| Crystal | Space group | Case | Method | Remark | Result |
|---|---|---|---|---|---|
| rhombohedral La8P3Se5 | #166 | P_Se^{0} center (site 3 of 3), 32-atom simulation cell, with respect to the elemental phases | optB88-vdW | doubtful: it includes the strain energy of another functional's geometry | energy of formation 0.96 eV |
| MgScPd6 | P4/mmm | neutral Sc-on-Mg antisite, 32-atom cell | r²SCAN | - | density of electronic states g(E) within roughly 0.4 eV on either side of the Fermi level 0.736 states/eV per atom |
| (110)-oriented tetragonal MnCo3Al4 surface | #123 | 10.0-Å-thick slab | WC | - | density of electronic states g(E) within roughly 0.2 eV on either side of the Fermi level 0.612 states/eV per atom; spin polarisation of the electronic states near the Fermi level -12.91 %; highest spin moment of any atom 3.032 Bohr magnetons |
| tetragonal Ru4Pt3 | #139 | Pt_Ru^{0} center (site 2 of 2), 35-atom supercell | r²SCAN | - | density of electronic states g(E) within roughly 0.4 eV on either side of the Fermi level 0.878 states/eV per atom |
| monoclinic ordered MoSe0.5Te1.5 | #10 | 2D sheet, 2-layer-thick film | HSE12 | - | theoretical electronic band gap 1.61 eV |
| hexagonal TiPtSi | #186 | V_Si^{0} center, 36-atom simulation cell, with respect to the elemental phases | HSE06 | doubtful: it includes the strain energy of another functional's geometry | energy of formation 3.31 eV |
| (110)-oriented cubic Cs2LiFeCl6 surface | #225 | 14.1-Å-thick slab | HSE06 | not the ground state | theoretical electronic band gap 2.86 eV |
| CoSeBr | C2/m | sheet, 4 layers | r²SCAN+rVV10 | - | electron affinity (EA) 4.75 eV |
| Mg4TiSiO8 | C2/m | Bi substituting for Si, 1 in 4 | PBEsol | - | net spin magnetisation per cell 1 Bohr magnetons; highest spin moment of any atom 0.188 Bohr magnetons |
| monoclinic CuGaW2O8 | #15 | N_O center (next to 1 Cu and 2 W), 1 out of 32 | PBEsol | - | net spin magnetisation per cell 1 Bohr magnetons; highest spin moment of any atom 0.239 Bohr magnetons |
| monoclinic NbMo3S3Se5 | #8 | - | optB88-vdW | doubtful: the average over energy may be far from the value at the Fermi level itself, and can even change the other way | density of electronic states g(E) within roughly 0.4 eV on either side of the Fermi level 0.343 states/eV per atom |
| (11-20)-oriented trigonal Ga4NP2As surface | #156 | 5.6-Å-thick slab | PBEsol | - | valence band maximum below the vacuum level 5.37 eV |
| monoclinic Fe3Co6Ni4Pd2 | #8 | - | EAM (force field) | - | bulk elastic modulus 158 GPa |
| (100)-oriented monoclinic Ti2CoIn surface | #12 | 12.3-Å-thick slab | HSE06 | - | theoretical electronic band gap 0.00 eV |
| trigonal BaSrTiMnSe6 | #156 | - | PET-OMat-S (machine-learned potential) | - | highest zone-center phonon frequency of the computed cell 279.4 1/cm |
| FePtAu4 | C2/m | - | EAM (force field) | - | Debye temperature derived from elastic moduli 198.9 K |
| monoclinic LiFeW2O8 | #15 | V_O^{0} center (site 3 of 4), 48-atom supercell | PBE0-1/3 | not the ground state | theoretical HOMO-LUMO gap 2.388 eV; net spin magnetisation per cell 18 Bohr magnetons; highest spin moment of any atom 4.255 Bohr magnetons |
| SnZnSSe | - | 2D sheet | PBEsol | doubtful | valence band maximum below the vacuum level 5.55 eV |
| Cs2BaSn2Te4 | C2/m | neutral Te vacancy (7-fold site), 27-atom cell, from the pure elements | HSE06 | - | energy of formation 2.21 eV |
| MgZr5Zn4 | P4/mmm | (101) surface, 13.0 Å film | PBEsol | - | work function Φ 3.92 eV |
| monoclinic Au2GaTe3 | #9 | I_Te center (site 3 of 3), 1 out of 18 | HSE06 | - | density of electronic states g(E) within roughly 0.4 eV on either side of the Fermi level 0.311 states/eV per atom |
| (10-10)-oriented trigonal CsKNa2Te2 surface | #164 | 18.5-Å-thick slab | SCAN | - | theoretical electronic band gap 1.66 eV |
| (11-20)-oriented trigonal TlMnSbI6 surface | #149 | 7.5-Å-thick slab | r²SCAN | - | electron affinity (EA) 3.94 eV |
| trigonal HfTi2MoN4 | #164 | V_N^{0} center (next to 3 Mo and 3 Ti), 32-atom simulation cell, with respect to the elemental phases | PBEsol | - | energy of formation 3.19 eV |